First-principles data

At the HSE06 level, the Au–C complex ($\mathrm{Au_{Si}}$–$\mathrm{C_{Si}}$) in silicon (Si) (charge -1, spin 1, about C3v symmetry, nucleus: Si with 4 Si at 2.36 to 2.37 Å, 5.97 Å from the atom with the most spin, mean of 6 alike) shows a spin density integrated over the atom's Voronoi cell of 0.034 electrons, a s-orbital spin population in the atom's PAW sphere of 0.003 electrons, an integrated p spin density inside the atomic PAW sphere of 0.013 electrons and a d-orbital spin population in the atom's PAW sphere of 0.001 electrons.